With r2SCAN meta-GGA, we obtain for the ordered CdS₀.₅Se₀.₅ (101̄0) surface (P6₃mc) (3.7 Å slab) a CBM depth below vacuum of 3.76 eV.
Calculations on a substitutional Mo impurity at the Mn site in VMn (Pm3̄m) (doped with 12.5% molybdenum) with DFT (PBE) yield a DOS near E_F (about ±0.4 eV) of 0.559 states/eV per atom, a spin polarization near the Fermi level of -12.14 % and a net spin magnetic moment per cell of 0.706 μ_B.
With MACE-MPA-0 (machine-learned potential), we obtain for the (100) surface of Si5C (Imm2) (5.3 Å film) a surface energy σ of 1.10 J m-2.
Calculations on the neutral Nb vacancy (5-fold site) in Zr₂Nb₃SiCN₃ (Cm) (relative to the pure elements, supercell of 30 atoms) with r2SCAN meta-GGA yield a ΔE_f of 1.19 eV.
With DFT (PBEsol), we obtain for ordered In₀.₄Al₀.₆P (Cm) a lattice constant a of 6.889 Å, a cell length b of 19.89 Å and a unit-cell parameter c of 3.979 Å.
With AM05, we obtain for CoRhAl (P3m1) a total magnetic moment per atom of 0.33 μ_B/atom.
With r2SCAN meta-GGA, we obtain for the CeNi₂SiGe (100) surface (I4mm) (6.1 Å slab) (remark: doubtful) a DOS near E_F (about ±0.2 eV) of 1.554 states/eV per atom.
With DFT-LDA, we obtain for TiSiC₂ (P3m1) a hole effective mass (harmonic mean over directions) of 0.313 m_0.
Calculations on a (112̄0) surface slab of ordered Ga₀.₅Al₀.₅N (thickness ≈ 8 Å, Sc substituted for the outermost Ga) with DFT (PBEsol) yield a CBM depth below vacuum of 2.11 eV.
With PBE0@PBE, we obtain for the Ga₅P₂As₂Sb (010) surface (Cm) (8.0 Å slab) a CBM depth below vacuum of 3.44 eV.
With r2SCAN meta-GGA, we obtain for Ag₆InSn (P4/mmm) a lattice constant a of 5.984 Å and a unit-cell parameter c of 4.157 Å.
Calculations on InGa₂Al₂Sb₂As₃ (Cm) with HSE06@PBE yield a computed energy gap of 0.83 eV.